Calculated properties

| formula | space group | functional | lowest q = 0 optical phonon frequency ν_opt (minus sign if imaginary) [cm⁻¹] |
|---|---|---|---|
| LiAu2 intermetallic | No. 227 | DFT (LDA) | 33.24 |